First-principles data

At the PBEsol level, NWZr [Imma] shows a lowest Γ-point phonon frequency excluding acoustic modes (imaginary reported as negative) of 107.2 cm^-1, an electron-phonon coupling constant λ of 0.408 and an electronic MFP λ$_e$ (T = 300 K) of 6.256 nm.
At the PBEsol level, Cl$_6$KV [R$\bar{3}$] shows a lowest Γ-point phonon frequency excluding acoustic modes (imaginary reported as negative) of 43.16 cm^-1.
At the MACE-MPA-0+D3(BJ) (machine-learned potential) level, AlCdSbSe [R3m] shows a lowest Γ-point phonon frequency excluding acoustic modes (imaginary reported as negative) of 34.67 cm^-1.
According to HSE06, Mo$_3$Ta$_2$ [R$\bar{3}$m] has a lowest Γ-point phonon frequency excluding acoustic modes (imaginary reported as negative) of 155.9 cm^-1.
According to PBEsol, Cu$_2$GePSr [I4mm] has a lowest Γ-point phonon frequency excluding acoustic modes (imaginary reported as negative) of 68.87 cm^-1, a 300 K lattice-scattering resistivity in the basal plane of 14.06 uOhm cm, a phonon resistivity ρ$_{ph}$ parallel to c at room temperature of 18.16 uOhm cm, an electron-phonon coupling constant λ of 0.252 and an electronic MFP λ$_e$ (T = 300 K) of 12.87 nm.
At the PBEsol level, AgPt$_7$ [Fm$\bar{3}$m] shows a lowest Γ-point phonon frequency excluding acoustic modes (imaginary reported as negative) of 90.78 cm^-1, an electron-phonon coupling constant λ of 0.409 and an electronic MFP λ$_e$ (T = 300 K) of 6.645 nm.
At the PET-MAD-S 1.6 (machine-learned potential) level, CdI$_6$RhTl [P312] shows a lowest Γ-point phonon frequency excluding acoustic modes (imaginary reported as negative) of 11.61 cm^-1.
At the PET-OMat-S (machine-learned potential) level, platinum ditelluride [P$\bar{3}$m1] (-0.5% uniaxial strain along [11-20]) shows a lowest Γ-point phonon frequency excluding acoustic modes (imaginary reported as negative) of 109.2 cm^-1.